DFT results

compound; symmetry; case; functional; remark; a_iso(⁹¹Zr) [MHz]
monoclinic zirconium(IV) oxide; P2_1/c; Cl–Al complex (Cl_O–Al_Zr), charge -1, spin 1/2, on the O site with 3 Zr at a mean 2.09 Å, about C1 symmetry, nucleus: Zr with 7 O at 2.03 to 2.33 Å, 3.96 Å from the atom with the most spin; PBEsol on HSE06 geometries; "hardly checked against measurements for such a metal; much of the isotropic part may be the PAW potential's error; the isotropic part is numerically unsure by about 3 MHz; the orbital term is left out, and may be large; the isotropic part lacks core polarization"; 5.83
HfZrO4; Pc; C on O's site next to Mg on Hf's site, polar orthorhombic phase, Hf and Zr in alternate (001) planes, charge -1, spin 1/2, on the O site with 2 Hf and 1 Zr at a mean 2.11 Å, about C1 symmetry, nucleus: Zr with 6 O at 2.06 to 2.44 Å and 1 C at 2.31 Å, 2.31 Å from the atom with the most spin; HSE06; "the isotropic part is numerically unsure by about 3 MHz; the isotropic part lacks core polarization"; -45.8